Simulation summary

* Na2CoF5 (sodium cobalt fluoride) in No. 15: PBE+U largest spin moment on one atom 3.260 μB